Computed values

| crystal | case | functional | remark | result |
|---|---|---|---|---|
| gaseous Se(OH)(OtBu) | name: (tert-butoxo)(hydroxo)selenium | r2SCAN-D4//ωB97X-D3(BJ) | not checked against measurements | first vertical ionization energy 8.31 eV; adiabatic IP 7.87 eV; AEA 0.92 eV; vertical detachment energy of the anion 2.50 eV |
| gaseous Hf(NMe2)3(NSi2H6) | name: tris(dimethylamido)(disilylamido)hafnium | ωB97M-V//ωB97X-D3(BJ) | not checked against measurements | first vertical ionization energy 7.96 eV; adiabatic ionisation potential (AIP) for forming the rearranged cation 7.17 eV |
| gaseous HfCl2(OiPr) | name: dichloro(isopropoxo)hafnium | CCSD(T)//ωB97X-D3(BJ) | not checked against measurements | first vertical ionization energy 7.24 eV; adiabatic IP 6.99 eV; vertical electron affinity 1.00 eV; AEA 1.06 eV; vertical detachment energy of the anion 1.14 eV |
| gaseous GaMe3(OMe2) | name: (dimethyl ether)trimethylgallium | CCSD(T)//ωB97X-D3(BJ) | not checked against measurements | first vertical ionization energy 8.97 eV; adiabatic IP 7.84 eV |
| gaseous HfCl3(OAc) | name: (acetato)trichlorohafnium | CCSD(T)//ωB97X-D3(BJ) | not checked against measurements | first vertical ionization energy 11.42 eV; adiabatic IP 10.47 eV; vertical electron affinity 0.28 eV; AEA 0.87 eV; vertical detachment energy of the anion 2.33 eV |
| gaseous SbMe2(OiPr) | name: isopropoxodimethylantimony | PBE0-D3(BJ)//ωB97X-D3(BJ) | not checked against measurements | first vertical ionization energy 8.36 eV; adiabatic IP 7.86 eV |
| gaseous InCpCl2 | name: dichloro(cyclopentadienyl)indium | CCSD(T)//ωB97X-D3(BJ) | not checked against measurements | first vertical ionization energy 9.20 eV; adiabatic ionisation potential (AIP) for forming the rearranged cation 8.56 eV; vertical electron affinity 0.55 eV; electron affinity (adiabatic, anion rearranged) 1.98 eV; vertical detachment energy of the rearranged negative ion 3.29 eV |
| gaseous MnCp(CO)2(NCMe) | name: (acetonitrile)dicarbonyl(cyclopentadienyl)manganese | ωB97M-V//ωB97X-D3(BJ) | not checked against measurements | first vertical ionization energy 6.28 eV; vertical detachment energy of the anion (weakly bound fragments) 2.07 eV |
| gaseous AsMe2(SiMe3) | name: dimethyl(trimethylsilyl)arsine | CCSD(T)//ωB97X-D3(BJ) | not checked against measurements | first vertical ionization energy 8.10 eV; adiabatic IP 7.40 eV |
| gaseous SeCl(OtBu) | name: (tert-butoxo)chloroselenium | r2SCAN-D4//ωB97X-D3(BJ) | not checked against measurements | first vertical ionization energy 8.40 eV; AEA 1.80 eV; vertical detachment energy of the anion 3.13 eV |
| gaseous RuHCl3 | name: trichlorohydridoruthenium | r2SCAN-D4//ωB97X-D3(BJ) | not checked against measurements; a ground state's spin is unsure; this method's vertical and adiabatic electronic energies are in an impossible order, so at least one is poor | first vertical ionization energy 9.11 eV; adiabatic ionisation potential (AIP) for forming the rearranged cation 9.61 eV |
| gaseous Mg(EtCp)(NH2) | name: amido(ethylcyclopentadienyl)magnesium | PBE0-D3(BJ)//ωB97X-D3(BJ) | not checked against measurements | first vertical ionization energy 7.76 eV; adiabatic IP 7.78 eV |
| gaseous TiCp(OH)2 | name: (cyclopentadienyl)dihydroxotitanium | CCSD(T)//ωB97X-D3(BJ) | not checked against measurements | first vertical ionization energy 6.81 eV; adiabatic IP 6.67 eV |
| gaseous RhCp(vtms)(CO) | name: carbonyl(cyclopentadienyl)(vinyltrimethylsilane)rhodium | ωB97M-V//ωB97X-D3(BJ) | not checked against measurements | first vertical ionization energy 7.39 eV; adiabatic IP 6.76 eV; AEA 0.33 eV; vertical detachment energy of the anion 1.14 eV |
| gaseous SbMe2(OSiMe3) | name: dimethyl(trimethylsiloxo)antimony | B2GP-PLYP-D3(BJ)//ωB97X-D3(BJ) | not checked against measurements | first vertical ionization energy 8.46 eV; adiabatic IP 7.96 eV |
| gaseous NbCl5(thf) | name: pentachloro(tetrahydrofuran)niobium | PBE0-D3(BJ)//ωB97X-D3(BJ) | not checked against measurements | first vertical ionization energy 9.93 eV; adiabatic IP 9.24 eV; vertical electron affinity 2.43 eV; AEA 2.79 eV; vertical detachment energy of the anion 3.00 eV |